Calculations on a lutetium oxide (100)/zinc thiogallate (100) stack with r²SCAN+rVV10 yield an ideal work of separation of 1.19 J m-2, a shortest interatomic distance across the interface of 1.82 angstrom and an interfacial dipole of -1.00 eV. With r²SCAN+rVV10, we obtain for I4/mmm Ba2SnO4(001) on C2/m Ga2O3(100) an ideal work of separation of 0.82 J m-2, a shortest interatomic distance across the interface of 1.98 angstrom and an interfacial dipole of -2.31 eV. With r²SCAN+rVV10, we obtain for a dititanium nitride (110)/TaRu (101) stack an ideal work of separation of 4.12 J m-2, a shortest interatomic distance across the interface of 2.37 angstrom and a work function difference (Ti2N minus TaRu) of -1.22 eV. With r²SCAN+rVV10, we obtain for a CaGa4O7 (20-1)/BaMg2P2 (0001) stack an ideal work of separation of 1.80 J m-2, a shortest interatomic distance across the interface of 1.95 angstrom and an interfacial dipole of -0.20 eV. With r²SCAN+rVV10, we obtain for P63/mmc MnSb(10-10) on Fm-3m Co2MnGe(110) an ideal work of separation of 2.31 J m-2, a shortest interatomic distance across the interface of 2.50 angstrom and a work function difference (MnSb minus Co2MnGe) of 0.00 eV. Calculations on P63/mmc AuSn(10-11) on Pnma Ca2Ge(100) with r²SCAN+rVV10 (remark: this method failed a lab check: work of separation) yield an ideal work of separation of 1.91 J m-2. With r²SCAN+rVV10, we obtain for a Pt2B (10-10)/cubic lead titanate (100) stack (remark: this method failed a lab check: work of separation) an ideal work of separation of 1.60 J m-2. With r²SCAN+rVV10, we obtain for rhodium (001) on zinc oxide (11−20) (remark: this method failed a lab check: a work of adhesion's change between two substrates) an ideal work of separation of 1.89 J m-2, an adhesion energy Wad (capped at twice the metal's surface energy) of 1.89 J m-2 and a contact angle of 113 deg. Calculations on R-3m RbDyO2(0001) on R3m InSe(0001) with r²SCAN+rVV10 yield an ideal work of separation of 0.29 J m-2, a shortest interatomic distance across the interface of 3.62 angstrom and an interfacial dipole of -2.60 eV. Calculations on I4/mmm Ca4P2O(001) on P63/mmc MoS2(0001) with r²SCAN+rVV10 yield an ideal work of separation of 0.55 J m-2, a shortest interatomic distance across the interface of 2.86 angstrom and an interfacial dipole of -1.14 eV. Calculations on F-43m BeSe(100) on Fm-3m SrO(100) with r²SCAN+rVV10 yield an ideal work of separation of 1.74 J m-2, a shortest interatomic distance across the interface of 1.53 angstrom and an interfacial dipole of 3.28 eV. With r²SCAN+rVV10, we obtain for an indium arsenide (110)/magnesium oxide (100) stack an ideal work of separation of 0.31 J m-2, a shortest interatomic distance across the interface of 2.99 angstrom and an interfacial dipole of 0.24 eV.